Simulation summary

α-copper indium diselenide by DFT-LDA → B0 68 GPa; vs experimental value: bulk modulus 53.6 GPa (chalcopyrite)
Sr2La2MgIn3 [R3m, #160] by PET-MAD-S 1.6 (machine-learned potential) → B0 37 GPa
RuRh2Co2Al5 [P2/m] by PET-OMat-S (machine-learned potential) → B0 185 GPa
Ti4Ta4W3 [C2/m, #12] by GGA-PBEsol → B0 194 GPa
perovskite rubidium copper trifluoride [I4/mcm, #140] by r2SCAN meta-GGA → B0 46 GPa
LaPbO2Cl [P21/m, #11] by GGA-PBEsol → B0 39 GPa
La4PdPSeS [P2/m, #10] by r2SCAN meta-GGA → B0 72 GPa
Al2InAs3 [Cmc21, #36] by HSE06 hybrid DFT → B0 70 GPa
Sc3Mn2IrSn2Ge [Pm] by PET-OMat-S (machine-learned potential) → B0 84 GPa
ferric arsenate [Pmn21, #31] by MACE-MPA-0 (machine-learned potential) (remark: not the ground state) → B0 100 GPa
Ni2AgAl3 [P3m1, #156] by GGA-PBEsol → B0 129 GPa
MgRuIrGe [F-43m, #216] by SevenNet-l3i5 (machine-learned potential) → B0 191 GPa
ZrNbSb [Pnma, #62] by GGA-PBEsol → B0 147 GPa
MnFe2PdNi2 [P4mm] by GGA-PBEsol → B0 177 GPa
Nb2IrPd [P4/mmm] by GGA-PBEsol → B0 241 GPa
Sr8TeSe3H8 [C2/m, #12] by PET-OMat-S (machine-learned potential) → B0 39 GPa
Ca2Pt3InAl4 [P-4m2, #115] by PET-OMat-S (machine-learned potential) → B0 89 GPa
SnGe3CSi7 [Cm, #8] by PET-OMat-S (machine-learned potential) → B0 78 GPa
Lu5Sc3C6 [P1, #1] by HSE06 hybrid DFT → B0 104 GPa
PdAu4Al [Amm2] by GGA-PBEsol → B0 171 GPa
CoPt2Cu2 [R3m, #160] by GGA-PBEsol → B0 225 GPa
Al2SSe2 [Cm, #8] by GGA-PBEsol (remark: doubtful: it relaxed to a cell whose proportions differ from the given one's by over 8%) → B0 31 GPa
LaLuO3 [C2/m] by MACE-MPA-0 (machine-learned potential) → B0 119 GPa
Cd3ZnS3Te [Cm, #8] by GGA-PBEsol → B0 56 GPa